Computed values

When Y$_{3}$La$_{3}$Ta$_{2}$O$_{14}$ in C2 is calculated with r2SCAN meta-GGA (remark: doubtful), the electron band mass is 1.21 m_e.
We ran mTASK on Al$_{2}$Ge$_{2}$O$_{7}$ in C2/m (9 GPa) and found that its electron band mass is 0.42 m_e.
When ordered CsBaP$_{0.5}$As$_{0.5}$ in P4mm is calculated with DFT-LDA, the electron band mass is 0.27 m_e.
We ran rVV10 on C$_{6}$H$_{10}$N$_{4}$O in P$\bar{1}$ (1 GPa) and found that its electron band mass is 2.84 m_e.
When ordered Mo$_{0.5}$W$_{0.5}$S$_{1.75}$Te$_{0.25}$ in P3m1 (ε_[11$\bar{2}$0] = -0.8%, uniaxial) is calculated with r2SCAN+D3(BJ) (remark: doubtful: two programs disagree under rev-vdW-DF2), the electron band mass is 0.43 m_e.
We ran HSE06 hybrid DFT on InGeO$_{3}$ in P$\bar{3}$1m and found that its electron band mass is 0.25 m_e.
We ran r2SCAN meta-GGA on Al6AsP5 in Cm (+2% uniaxial strain along [001], other dimensions held) and found that its electron band mass is 0.33 m_e.
We ran DFT (PBEsol) on KH2PO3Se in Cm (+3.6% shear strain between [100] and [010]) and found that its electron band mass is 0.43 m_e.
When NiAs-type magnesium telluride (ε_[1$\bar{1}$00] = +1%, uniaxial) is calculated with GLLB-SC, the electron band mass is 0.32 m_e.
We ran vdW-DF-C09 on Na$_{2}$PdS$_{2}$ in Cmc2$_{1}$ and found that its electron band mass is 0.68 m_e.
When calcium squarate in I4$_{1}$/amd is calculated with r2SCAN meta-GGA, the electron band mass is 2.07 m_e.
When GaAlAs2 in P-4m2 is calculated with AM05, the electron band mass is 0.07 m_e.
We ran HSE06 hybrid DFT on Li2InICl2 in I-42m and found that its electron band mass is 0.60 m_e.
We ran MVS on ordered FrNa$_{0.5}$Li$_{0.5}$Se in P$\bar{4}$m2 (remark: doubtful) and found that its electron band mass is 0.65 m_e.
When Al$_{4}$SiO$_{8}$ in C2/m (-2.4% biaxial strain parallel to (001)) is calculated with DFT (PBEsol), the electron band mass is 0.41 m_e.
We ran rev-vdW-DF2 on C$_{4}$Br$_{2}$F$_{6}$Te in C2/c (4.5 GPa) and found that its electron band mass is 3.06 m_e.